Computed values

An O atom (bonded to 2 In and 1 Zn; 3.94 Å from the defect) at an O vacancy (charge +2; the missing O was bonded to 4 In; nearest metals In at 2.1 Å, In at 2.2 Å, In at 2.4 Å, In at 2.8 Å and Zn at 3.0 Å) in amorphous indium zinc oxide with an atomic In:Zn ratio of 1:2 was studied in r2SCAN (remark: such values missed their lab check; a learned potential made the glass; includes a lasting rearrangement of the glass), where its quadrupole coupling C_Q of ¹⁷O equals 4.68 MHz and its field-gradient asymmetry η equals 0.37.
Within LAK on r2SCAN geometries, an O atom (bonded to 2 Ga and 2 Zn; 3.34 Å from the defect) at an O vacancy holding one H (charge -1; as H on metal; the missing O was bonded to 3 Ga; nearest metals Ga at 1.4 Å, In at 2.1 Å, Zn at 2.4 Å, Ga at 3.3 Å and Ga at 3.4 Å) in In-Ga-Zn oxide (amorphous, 1:3:2 metal atomic ratio) (remark: such values missed their lab check; a learned potential made the glass; metals trap two of the electrons, and in HSE06 such forms are almost never as stable as charge +1) is found to have a quadrupole coupling C_Q of ¹⁷O of 3.21 MHz.
Within HSE06 on r2SCAN geometries, an O atom (bonded to 1 Ga and 2 Zn; to 1 Ga and 3 Zn without the defect; 3.49 Å from the defect) at interstitial H (charge -1; as a hydroxyl; nearest metals Ga at 2.2 Å, Zn at 2.4 Å, In at 2.7 Å, Ga at 2.8 Å and Zn at 2.9 Å) in reduced-density amorphous InGaZnO4 (ρ = 5.53 g cm⁻³) (remark: such values missed their lab check; a learned potential made the glass; metals trap two of the electrons, and in HSE06 such forms are almost never as stable as charge +1; includes a lasting rearrangement of the glass; the sign means little, as η is near 1) is found to have a quadrupole coupling C_Q of ¹⁷O of 4.71 MHz.
Within LAK on r2SCAN geometries, an O atom (bonded to 2 In and 1 Ga; 3.05 Å from the defect) at interstitial H (charge -1; as H on metal; nearest metals Ga at 1.7 Å, In at 1.9 Å, Zn at 2.7 Å, In at 3.1 Å and Zn at 3.2 Å) in In-Ga-Zn oxide (amorphous, 1:1:2 metal atomic ratio) (remark: such values missed their lab check; a learned potential made the glass; usually not the lowest form at this charge) is found to have a quadrupole coupling C_Q of ¹⁷O of 3.74 MHz.
Within LAK on r2SCAN geometries, an O atom (bonded to 3 In and 1 Zn; 2.56 Å from the defect) at an O vacancy (charge +2; the missing O was bonded to 3 In and 1 Ga; nearest metals In at 2.3 Å, In at 2.3 Å, Ga at 2.5 Å, In at 2.6 Å and In at 3.4 Å) in In-Ga-Zn oxide (amorphous, 5:1:3 metal atomic ratio) (remark: such values missed their lab check; a learned potential made the glass) is found to have a quadrupole coupling C_Q of ¹⁷O of 3.52 MHz.
An O atom (bonded to 3 Ga at 1.81 to 1.98 Å) (the lower in coupling of 2 such) in amorphous indium gallium oxide with an atomic In:Ga ratio of 1:5 (defect-free, quenched sample 2) was studied in LAK on r2SCAN geometries (remark: such values missed their lab check; a learned potential made the glass; the sign means little, as η is near 1), where its quadrupole coupling C_Q of ¹⁷O equals -3.59 MHz.
Within r2SCAN, an O atom (bonded to 1 Ga and 2 Zn; 2.99 Å from the defect) at interstitial H (charge -1; as a hydroxyl; nearest metals Ga at 2.5 Å, Ga at 2.6 Å, Ga at 2.9 Å, Ga at 3.0 Å and Zn at 3.2 Å) in In-Ga-Zn oxide (amorphous, 1:2:1 metal atomic ratio) (remark: such values missed their lab check; a learned potential made the glass; metals trap two of the electrons, and in HSE06 such forms are almost never as stable as charge +1) is found to have a quadrupole coupling C_Q of ¹⁷O of 5.59 MHz and a field-gradient asymmetry η of 0.40.
Within HSE06 on r2SCAN geometries, an O atom (bonded to 2 Ga and 1 Zn; 2.54 Å from the defect) at an O vacancy holding one H (charge -1; as H on metal; the missing O was bonded to 2 In and 2 Ga; nearest metals Ga at 1.8 Å, Ga at 2.2 Å, In at 2.3 Å, In at 2.3 Å and Ga at 3.4 Å) in amorphous In-Ga-Zn oxide (In:Ga:Zn = 4:1:1) (remark: such values missed their lab check; a learned potential made the glass; the structure isn't a minimum in HSE06; it may ionize in a larger cell; metals trap two of the electrons, and in HSE06 such forms are almost never as stable as charge +1) is found to have a quadrupole coupling C_Q of ¹⁷O of 3.70 MHz.